Simulation summary

Formula & Symmetry & Case & Theory & Remark & Result \\
\hline
aluminum antimonide & - & $\mathrm{Na_{Al}}$ defect & r2SCAN+rVV10 with HSE06 band edges & - & zero-phonon line for hole capture in charge state -2 0.90 eV; Franck-Condon shift d$_{FC}$ for capture of a hole by a center of charge -2 0.18 eV; average phonon energy for hole capture in charge state -2 22 meV; classical barrier height E$_{b}$ for nonradiative h⁺ capture at q = -2 0.70 eV; luminescence band width at 300 K for capture of a hole by the defect with charge -2 0.24 eV \\
Co substituting for Pt in free-standing monolayer 1T-PtS$_{2}$ & - & - & dielectric-dependent range-separated hybrid r2SCAN & a charge is only barely stable; such values missed their lab check & transition level ε(+1/0) measured from the VBM 0.06 eV; transition level ε(+1/0) measured down from the CBM 3.10 eV; Fermi-level position of the +1/0 charge-state transition, with the vacuum level as zero -7.20 eV \\
amorphous SiO2 with 4.1 OH per nm² & - & surface O atom (bonded to Si, and to Al of the adsorbate; 0.4 Å below the adsorbate-free surface's top heavy atom; one of 3 alike) beside the adsorbed product of the step O-H* + (O)2AlCl* → (O)3Al* + HCl (earlier: AlCl3 monomer binds at O-H and loses Cl as HCl, then the grafted group loses Cl as HCl to another O-H), coverage 0.69 per nm² & r2SCAN on r2SCAN+rVV10 geometries & one small patch, and a learned potential made the glass; the surface is metastable, as it has a lower form; the product may have lower forms & ground-state Bader charge of O -1.59 e; Bader charge of O with the core hole (hole charge included) -0.86 e; spread of initial-state O 1s binding-energy shifts over like sites (maximum minus minimum) 0.23 eV \\
dangling bond on a silicon atom with two Si and one O nearest neighbors, in the vicinity of the interface of the Si(001)/SiO$_{2}$/HfO$_{2}$ stack & - & 0.5 Å into the Si from interface 4, the lower (001) face of Si against SiO2, total charge 0, reaction: Si-H + NH3 → Si-NH2 + H2 & RPBE & one path at one site in one model; the products have a lower arrangement; not checked against measurements & ΔE of the final state (reference: passivated site alone at q = 0 and free NH$_{3}$) 0.82 eV \\
amorphous HfO$_{2}$ surface at a coverage of 6.7 OH per nm² & - & surface O atom (bonded to O and 2 Hf; 2.2 Å below the adsorbate-free surface's top heavy atom) beside reacted F2 (split into 2 × F (on Hf)), coverage 0.84 per nm² & r2SCAN ΔSCF on r2SCAN+rVV10 geometries & its lab check passed, but had no case like this; one small patch, and a learned potential made the glass; other products may be lower & ΔBE_initial(O 1s) vs. substrate peak 2.50 eV \\
A15 Mo3Si & Pm-3n & - & RPBE & not checked against measurements & electron-phonon coupling constant λ 0.428; λ$_{tr}$ 0.410; ω$_{log}$ 23.7 meV \\
wurtzite GaN with Be on 16.7% of the cation sites and Sn on 16.7% of the cation sites & - & stress-free, one quasi-random Ga32Be8Sn8N48 cell, uniform polarization reversal through the layered hexagonal structure & r2SCAN & not checked against measurements & ferroelectric switching barrier 396.4 meV per formula unit; ΔE between final and initial polarization states, E$_{final}$ − E$_{initial}$, with dopants kept on their original sites 0.8 meV per formula unit; P$_{s}$ along c (ΔP/2) 133.0 μC/cm2 \\
SiHCl$_{3}$ on Ni-terminated delta-Ni$_{2}$Si(100) (axes b < a < c) & - & - & RPBE//rev-vdW-DF2 & the same calculation in rev-vdW-DF2 missed its lab check on binding energies; some starts fell apart, so it may be short-lived & ΔG$_{ads}$ (harmonic approximation, 200 °C, 10 Pa) 0.62 eV; ΔG$_{ads}$ (harmonic approximation, 300 °C, 10 Pa) 0.87 eV; ΔG$_{ads}$ (harmonic approximation, 400 °C, 10 Pa) 1.12 eV \\
free-standing (100) slab of antipolar orthorhombic (Pbca) Hf$_{0.5}$Zr$_{0.5}$O$_{2}$ with 5 cation layers & - & indexed on a 10.0 × 5.2 × 5.1 Å cell, Hf and Zr in alternate planes, bare & r2SCAN+rVV10 & this method missed its lab check & bulk-referenced out-of-plane strain between cation planes 1 and 2 (labeled from the higher-vacuum-level side) -0.5 %; bulk-referenced out-of-plane strain between cation planes 2 and 3 (labeled from the higher-vacuum-level side) -1.0 %; bulk-referenced out-of-plane strain between cation planes 3 and 4 (labeled from the higher-vacuum-level side) 0.2 %; bulk-referenced out-of-plane strain between cation planes 4 and 5 (labeled from the higher-vacuum-level side) -2.2 % \\
non-crystalline In–Ga–Zn oxide with [In]:[Ga]:[Zn] = 4:1:1 & - & O atom (bonded to 2 In and 1 Ga; to 3 In and 1 Ga without the defect; 3.87 Å from the defect) at interstitial H (charge -1; as a hydroxyl; nearest metals In at 2.4 Å, Zn at 2.6 Å, In at 2.8 Å, In at 2.8 Å and In at 3.1 Å) & HSE06 on r2SCAN geometries & such values missed their lab check; a learned potential made the glass; metals trap two of the electrons, and in HSE06 such forms are almost never as stable as charge +1; includes a lasting rearrangement of the glass & C_Q (e²qQ/h) of ¹⁷O 5.43 MHz \\
hexagonal Laves phase HfAl$_{2}$ & - & - & RPBE//rev-vdW-DF2 & not checked against measurements & ΔG$_{f}$(200 °C), harmonic approximation -0.406 eV/atom; ΔG$_{f}$(300 °C), harmonic approximation -0.400 eV/atom; ΔG$_{f}$(400 °C), harmonic approximation -0.394 eV/atom \\
Ge_BV_N centre in freestanding single-layer hexagonal BN & - & - & HSE06 & the conduction band edge is a weakly bound state; such values missed their lab check & transition level ε(+2/+1) measured down from the CBM 6.77 eV; transition level ε(+1/0) measured down from the CBM 4.86 eV; transition level ε(0/-1) measured down from the CBM 0.83 eV \\
the reaction Rh(acac)(cod)* → Rh(CH3C(O)CHC(CH2)O)(cod)* + H* on Rh(111) precovered with 0.6 acac per nm² & - & 1.57 nm² cell, acac: acetylacetonate, cod: 1,5-cyclooctadiene & harmonic transition-state theory on optB88-vdW//rev-vdW-DF2 & the same calculation in rev-vdW-DF2 missed its lab check on clean surfaces' barriers; any barrier to entering the layer is left out; may be too fast, as any rise to the separated fragments isn't counted & base-10 logarithm of the reaction probability per incident gas molecule at 300 °C, if not blocked by the layer 0.0 \\
the gas-phase reaction IrBr3 + NH3 → IrBr2(NH2) + HBr & - & - & ωB97M-V//PBE0-D3(BJ) & not checked against measurements; a ground state's spin is unsure; the products need a change of spin; the barrier from the reactants' complex may be much higher & ΔH‡ (298 K), one step, relative to separated reactants 21.2 kJ mol⁻¹; Gibbs free energy of activation at 298 K and 1 bar (one step, relative to separated reactants) 64 kJ mol⁻¹; Gibbs free energy of activation at 500 K and 1 bar (one step, relative to separated reactants) 94 kJ mol⁻¹; Gibbs free energy of activation at 700 K and 1 bar (one step, relative to separated reactants) 122 kJ mol⁻¹ \\
(110)-oriented silicon with hydrogen surface termination outside the reaction site & - & band of the scissor of SiH2 bonded to two Si (one mode per cell) at the reacting site after the step Si2H6(g) → Si2H5* + H* (at two bonded surface atoms (bare Si and bare Si)), 1.3 nm² cell & rev-vdW-DF2 & not checked against measurements; the product may have lower forms & IR band intensity per simulation cell (electric field along the surface normal) 7.7 km/mol \\
Sc$_{3}$MgRu$_{2}$ & P4/mmm & - & r2SCAN + Boltzmann transport & this method missed its lab check & ρ$_{a}$(673 K), phonon-limited 31.7 micro-ohm cm; electron-phonon resistivity at 673 K along [001] 24.3 micro-ohm cm; ρ$_{ph}$,avg at 673 K (average over directions) 28.8 micro-ohm cm \\